Simulation summary

- (001) Zr8Au surface (space group I4/mmm), film thickness 8.4 Å: mBEEF WF 3.5 eV
- (111) Cu3Au-type MnPd3 surface, film thickness 4.4 Å: PBEsol+SOC WF 5.1 eV
- (001) CoPd2 surface (space group I4/mmm), film thickness 16.6 Å: r2SCAN meta-GGA WF 4.7 eV
- (110) LaZnSi surface (space group I41md), film thickness 4.5 Å: HISS WF 3.1 eV
- (010) LaPdCuSn2 surface (space group P21/m), film thickness 6.7 Å: AM05 WF 3.6 eV
- AsP, Si-for-As substitution (SiAs) in a sheet, 1/24 substitution: DFT (PBEsol) WF 5.0 eV
- (010) Pd5Te surface (space group C2/m), film thickness 11.9 Å: DFT (PBEsol) WF 4.6 eV
- (11-20) Sc2SiSe surface (space group R-3m), film thickness 7.6 Å: BEEF-vdW WF 4.2 eV
- (010) PbFe2SnO6 surface (space group Pmn21), film thickness 11.0 Å: DFT (PBEsol) (remark: not the ground state) WF 4.4 eV
- Zr6AuAg (space group I4/mmm), (100) surface, 11.2 Å film: DFT (PBEsol) WF 3.9 eV
- (10-10) Sr3InO surface (space group P63/mmc), film thickness 12.6 Å: DFT (PBEsol) WF 3.2 eV
- Ni2Sn3 (space group P63/mmc), (0001) surface, 12.4 Å film: DFT (PBEsol) WF 4.0 eV
- Ti2InN (space group R3m), (11-20) surface, 6.1 Å film: DFT (PBEsol) WF 3.5 eV
- PdPtGe (space group I-4m2), (100) surface, 9.9 Å film: DFT-LDA WF 5.1 eV
- (110) CuIn3 surface (space group P21/m), film thickness 10.6 Å: DFT-LDA WF 4.2 eV
- (001) Ti5Ir6Zn surface (space group Immm), film thickness 6.2 Å: HSE12s WF 4.8 eV
- (100) LaO2 surface (space group P-1), film thickness 8.8 Å: DFT (PBEsol) WF 4.8 eV
- (010) TiWB2 surface (space group Pmc21), film thickness 9.0 Å: HSE06 hybrid DFT WF 4.4 eV
- (10-10) Zr3CuAl3Si2 surface (space group P-62m), film thickness 11.6 Å: HSE06 hybrid DFT WF 3.5 eV
- W2PtPd3, (110) thin film, film thickness ~9 Å, plane indexed on the ordered lattice, Ag replacing the outermost Pd atoms: r2SCAN meta-GGA WF 5.0 eV
- Ca3Mg2In3 (space group Immm), (100) surface, 11.7 Å film: HSE06 hybrid DFT WF 3.5 eV
- (101) Ti4IrRh surface (space group P4/mmm), film thickness 8.7 Å: r2SCAN meta-GGA WF 3.3 eV
- Ti2Pt2In, (100) film, about 7 Å thick (on the ordered crystal's own axes), with Cu for the outermost Pt: HSEsol (remark: doubtful) WF 4.0 eV
- LaNi2Ga (space group P63/mmc), (10-10) surface, 14.4 Å film: HSEsol WF 3.4 eV